DFT results

Crystal & Space group & Case & Theory & Remark & Result \\
\hline
ordered Cd0.2Zn0.8S & Imm2, #44 & - & PBEsol & - & hole mass (harmonic mean over directions) 0.396 m_e; shear modulus (Hill average) 30.18 GPa; Young's modulus (Hill average) 79.77 GPa; Poisson's ratio (Hill average) 0.322; longitudinal speed of sound in a polycrystal 5.113 km/s \\
MgHgZnSe3 & P3m1 & In substituting for Hg, 1 in 4 & r2SCAN & - & substitution energy -0.10 eV \\
YRhPtSi2 & Cmme & Ca substituting for Y, 1 in 6 & r2SCAN+SOC & - & substitution energy 0.83 eV \\
IrAsSe & P213 & - & SCAN0 & - & onset of strong absorption (10 per μm) 3.557 eV; reflectance at 589 nm 32.86 %; refractive index at 589 nm 3.686; extinction coefficient at 589 nm 0.000; refractive index at 193 nm 2.761; extinction coefficient at 193 nm 3.078 \\
TiAgAl2 & I-4m2, #119 & neutral Ag_Al defect (site 1 of 2), 36-site supercell, all Δμ = 0 relative to the elemental phases & MACE-MPA-0 (machine-learned potential) & - & formation energy 1.06 eV \\
LaY4Se5(11-20) surface & R-3m, #166 & 6.1 Å thick film & PBEsol & - & surface energy 0.98 J/m2 \\
Pt3Ni7 & C2/m, #12 & - & r2SCAN & - & lattice constant a 13.18 Å; lattice constant b 3.665 Å; lattice constant c 5.150 Å; density 13.61 g/cm³; mean distance to the nearest neighbour 2.534 Å; β of the conventional cell 102.2 ° \\
orthorhombic yttrium orthoaluminate & - & - & HSE12s & - & calculated widest gap near the Fermi level 7.789 eV; calculated gap between filled and empty levels 7.789 eV \\
hafnium monosulfide & I41md, #109 & - & LDA & - & calculated band gap 0.00 eV \\
Ga6Al2Se5S3 & P3m1, #156 & - & rVV10 & - & calculated widest gap near the Fermi level 0.875 eV; calculated gap between filled and empty levels 0.875 eV \\
Y2Rh2In & Immm, #71 & - & PBEsol & without LO-TO splitting & highest zone-center phonon frequency 200 cm-1 \\
Tl3In2I5 & C2/m & neutral I interstitial, 30-atom cell, from the pure elements & PET-OMAD-S (machine-learned potential) & - & formation energy -0.10 eV \\
manganese(II) dicyanamide & P42/mnm, #136 & P_N defect (next to 1 C), 1 out of 24 & HSE06 & not the ground state & lattice constant a 7.176 Å; lattice constant c 7.500 Å; mean distance from the doped site to its nearest neighbour 1.559 Å; change in volume per atom 1.194 % \\
In2Al3P4Sb(11-20) surface & R3m, #160 & 4.1 Å thick film & PBEsol & - & surface energy 0.59 J/m2 \\
SrMg2As2 & P-3m1 & (10-11) surface, 13.5 Å film & LDA & doubtful: it includes the strain energy of another functional's geometry & surface energy 0.68 J/m2 \\
NiCu2 & P-3m1, #164 & - & LDA & - & volume 10.5 Å³/atom \\
TiPt6Zn & P4/mmm, #123 & - & MS-B86bl & - & calculated band gap 0.00 eV \\
CsLiPbSe2 & - & (001) film, about 10 Å thick (on the ordered crystal's own axes) & HSE06 & - & calculated smallest direct gap 2.296 eV \\
V5Cr3(110) surface & P4/mmm, #123 & 10.2 Å thick film & r2SCAN+rVV10 & - & density of states within about 0.2 eV of the Fermi level 1.002 states/eV per atom \\
NiAu2 & C2/m, #12 & - & HSE06 & - & density of states within about 0.2 eV of the Fermi level 0.257 states/eV per atom; spin polarisation near the Fermi level -14.14 %; largest spin moment on one atom 0.960 μB \\
ordered Mo0.75W0.25Rh2 & Cm, #8 & - & PBEsol & - & density of states within about 0.4 eV of the Fermi level 0.760 states/eV per atom; shear modulus (Hill average) 158.9 GPa; Young's modulus (Hill average) 406.3 GPa; highest zone-centre vibration of the computed cell 266.9 cm⁻¹; energy of mixing from MoRh2 and WRh2 in the Cmcm structure -0.179 meV/atom; Poisson's ratio (Hill average) 0.279 \\
SrAl(10-10) surface & P63/mmc, #194 & 7.7 Å thick film & PBEsol & - & work function 2.82 eV \\
Bi4Sb2Se3Te6 & P3m1 & neutral Bi-on-Sb antisite (next to 3 Se and 3 Te), 60-atom cell, from the pure elements & r2SCAN+D3(BJ) & - & formation energy -0.44 eV \\
Mg2RuGa(10-10) surface & P63/mmc, #194 & 11.2 Å thick film & r2SCAN & - & mean distance to the nearest neighbour 2.574 Å; distance between the film's outermost nuclei 9.706 Å; shortest distance between two atoms 2.389 Å \\